Computed values

B2Te5 [No. 87], Ge at the B position (Ge_B), 1 of 8 replaced
functional: PBE
remark: doubtful
calculated largest E_g near the Fermi energy: 0.234 eV

wurtzite AlN [P63mc], neutral Li interstitial, 36-atom cell
functional: optB88-vdW
calculated largest E_g near the Fermi energy: 4.294 eV
calculated gap between the highest occupied and lowest unoccupied levels: 0.000 eV
experiment: undoped AlN (P63mc): band gap 6.0 eV (direct)

wurtzite aluminum arsenide, Si at the Al position (Si_Al), 1 of 24 replaced
functional: PBEsol
calculated largest E_g near the Fermi energy: 1.311 eV
calculated gap between the highest occupied and lowest unoccupied levels: 0.000 eV
experiment: undoped AlAs (F-43m): band gap 2.17 eV (300 K)

GeSi2 [No. 8], neutral Li interstitial (Li_i), 36 atoms/cell
functional: PBE
calculated largest E_g near the Fermi energy: 0.338 eV
calculated gap between the highest occupied and lowest unoccupied levels: 0.000 eV

AlBAs2 [I212121]
functional: HSE06@PBE
calculated largest E_g near the Fermi energy: 1.500 eV
calculated gap between the highest occupied and lowest unoccupied levels: 1.500 eV

Al4SbAs3 [No. 111], Si at the Al position (Si_Al), +1.5% equibiaxial strain parallel to (001), Si doping level 6.25%
functional: PBEsol
calculated largest E_g near the Fermi energy: 0.396 eV
calculated gap between the highest occupied and lowest unoccupied levels: 0.000 eV

cubic thallous iodide, neutral vacant I site (Va_I), 32 atoms/cell
functional: B3LYP
remark: doubtful: the k-mesh, or the interpolation on it, may be too coarse
calculated largest E_g near the Fermi energy: 2.210 eV
experiment: undoped TlI (Cmcm): band gap 2.79 eV

lanthanum yttrium tantalum oxide LaYTa2O8 [No. 3], Sn at the Ta position (Sn_Ta) (site 2 of 2), 1 of 4 replaced
functional: LDA
calculated largest E_g near the Fermi energy: 3.990 eV
calculated gap between the highest occupied and lowest unoccupied levels: 0.000 eV

magnesium cadmium zinc oxide MgCd2ZnO4 [No. 6], As at the O position (As_O) (next to 1 Cd, 1 Mg and 2 Zn), 6.25% As-doped
functional: HSE06
remark: doubtful
calculated largest E_g near the Fermi energy: 1.113 eV

Ge2Si [No. 119], Sb at the Ge position (Sb_Ge) (next to 4 Ge), 1 of 20 replaced
functional: GFN1-xTB (tight binding)
calculated largest E_g near the Fermi energy: 0.327 eV
calculated gap between the highest occupied and lowest unoccupied levels: 0.000 eV

In2SeS [No. 156], neutral S-on-Se antisite (S_Se) (site 2 of 2), 32 atoms/cell
functional: HSE06@PBE
calculated largest E_g near the Fermi energy: 1.165 eV
calculated gap between the highest occupied and lowest unoccupied levels: 1.165 eV

orthorhombic barium orthosilicate [No. 62], Sn at the Si position (Sn_Si), 1 of 4 replaced
functional: PBEsol
calculated largest E_g near the Fermi energy: 3.500 eV
calculated gap between the highest occupied and lowest unoccupied levels: 3.500 eV